Simulation summary

According to r2SCAN+rVV10, ordered WSe1.25Te0.75 (space group P3m1, No. 156) (+1% uniaxial deformation along [1-100]) has a lowest optical phonon at the zone centre (negative if imaginary) of 14.26 cm⁻¹.
According to Stillinger-Weber (force field), Cd5HgTe6 (space group P3m1, No. 156) has a lowest optical phonon at the zone centre (negative if imaginary) of 23.29 cm⁻¹.
At the CHGNet 0.3.0 (machine-learned potential) level, CoNiCuSn2 (space group P3m1, No. 156) (biaxial ε_∥ = +2%, (11-20) plane) shows a lowest optical phonon at the zone centre (negative if imaginary) of 66.21 cm⁻¹.
At the DFT-r2SCAN level, SrPdAuSi2 (space group I-4m2) (-2.4% uniaxial strain along [110]) shows a lowest optical phonon at the zone centre (negative if imaginary) of 56.78 cm⁻¹.